Calculated properties

derived from AMSET without the carriers' screening of phonons (r²SCAN's bands fitted to HSE06's, with spin-orbit coupling), and from the phonons' Boltzmann equation (r²SCAN) run on Cu₂GeMgTe₄ (I-42m), temperature: 300 finished: peak figure of merit with electrons at 600 K for the lattice scaled from 300 K = 0.38
derived from AMSET without the carriers' screening of phonons (r²SCAN's bands fitted to HSE06's, with spin-orbit coupling), and from the phonons' Boltzmann equation (r²SCAN) run on CuAu2NbTe4 (P-42m), temperature: 300 finished: peak figure of merit with electrons at 600 K for the lattice scaled from 300 K = 0.94
derived from AMSET without the carriers' screening of phonons (r²SCAN's bands fitted to HSE06's, with spin-orbit coupling), and from the phonons' Boltzmann equation (r²SCAN) run on marcasite-type RuTe2 (Pnnm), temperature: 300 finished: peak figure of merit with electrons at 600 K for the lattice scaled from 300 K = 0.25
derived from AMSET without the carriers' screening of phonons (r²SCAN's bands fitted to HSE06's, with spin-orbit coupling), and from the phonons' Boltzmann equation (r²SCAN+rVV10) run on MgCd4Te5 (I-4m2) finished: peak figure of merit with electrons at 600 K for the lattice scaled from 300 K = 0.16
derived from AMSET without the carriers' screening of phonons (r²SCAN's bands fitted to HSE06's, with spin-orbit coupling), and from the phonons' Boltzmann equation (r²SCAN+rVV10) run on CsNaSb₂Sn₂ (R3m) finished: peak figure of merit with electrons at 600 K for the lattice scaled from 300 K = 1.93
derived from AMSET without the carriers' screening of phonons (r²SCAN's bands fitted to HSE06's, with spin-orbit coupling), and from the phonons' Boltzmann equation (r²SCAN+rVV10) run on GeHgTe₄Zn (I-4), temperature: 300 finished: peak figure of merit with electrons at 600 K for the lattice scaled from 300 K = 0.74
derived from AMSET without the carriers' screening of phonons (r²SCAN's bands fitted to HSE06's, with spin-orbit coupling), and from the phonons' Boltzmann equation (r²SCAN) run on BeSb₄Zn (P4₁), temperature: 300 finished: peak figure of merit with electrons at 600 K for the lattice scaled from 300 K = 1.04
derived from AMSET without the carriers' screening of phonons (r²SCAN's bands fitted to HSE06's, with spin-orbit coupling), and from the phonons' Boltzmann equation (r²SCAN+rVV10) run on AgInTe₂ (I-42d), temperature: 300 finished: peak figure of merit with electrons at 600 K for the lattice scaled from 300 K = 0.46
derived from AMSET without the carriers' screening of phonons (r²SCAN's bands fitted to HSE06's, with spin-orbit coupling), and from the phonons' Boltzmann equation (r²SCAN+rVV10) run on CuHfSe₃Tl (Cmcm), temperature: 300 finished: peak figure of merit with electrons at 600 K for the lattice scaled from 300 K = 1.14
derived from AMSET without the carriers' screening of phonons (r²SCAN's bands fitted to HSE06's, with spin-orbit coupling), and from the phonons' Boltzmann equation (r²SCAN+rVV10) run on Ag2ZnGeTe4 (I-4), temperature: 300 finished: peak figure of merit with electrons at 600 K for the lattice scaled from 300 K = 1.15
derived from AMSET without the carriers' screening of phonons (r²SCAN's bands fitted to HSE06's, with spin-orbit coupling), and from the phonons' Boltzmann equation (r²SCAN+rVV10) run on Ga2Te5 (I4/m), temperature: 300 finished: peak figure of merit with electrons at 600 K for the lattice scaled from 300 K = 0.81
derived from AMSET without the carriers' screening of phonons (r²SCAN's bands fitted to HSE06's, with spin-orbit coupling), and from the phonons' Boltzmann equation (r²SCAN) run on CdPSb (P4₁2₁2), temperature: 300 finished: peak figure of merit with electrons at 600 K for the lattice scaled from 300 K = 0.71